First-principles data

| Compound | Symmetry | Case | Functional | Formation energy per atom [eV per atom] | measured |
|---|---|---|---|---|---|
| NiAs-type IrTe | - | - | DFT-PBE | 0.10 | - |
| Ca2ThMn4Si4 | I4mm | - | DFT-r2SCAN | -0.50 | - |
| NaAgBr2 | R-3m | - | DFT-PBE | -0.94 | - |
| Fe6ZnGa | R-3m | - | DFT-r2SCAN | -0.01 | - |
| Sn2(BO3)Br | P-3c1 | - | DFT-PBE | -1.60 | - |
| Se2S3Cl2 | C2 | - | r²SCAN+D4 | -0.09 | - |
| CrVMoO6 | Pmn21 | - | r²SCAN+U | -2.26 | - |
| MgZr2In4Sn | I4/mmm | - | DFT-r2SCAN | -0.26 | - |
| Mn2FeWO6 | P1 | - | r²SCAN+U | -2.01 | - |
| MnRhBe2 | Fm-3m | - | DFT-r2SCAN | -0.49 | - |
| MgAu7Sb | Amm2 | - | r²SCAN+rVV10 | -0.12 | - |
| Ba8Co6Nb2O23 | P-3m1 | - | r²SCAN+U | -2.40 | - |
| antimony trifluoride (SbF3) | R-3 | - | HSE06+D3 | -2.31 | SbF3 (orthorhombic, Ama2): formation enthalpy = -915.5 kJ/mol (298 K) |
| TiMnCo2C | P4/mmm | - | DFT-r2SCAN | -0.28 | - |
| γ′-TiCo3 | - | spin-unpolarized | DFT-r2SCAN | -0.06 | - |
| LiIn5S4 | F-43m | - | DFT-PBE | -0.57 | - |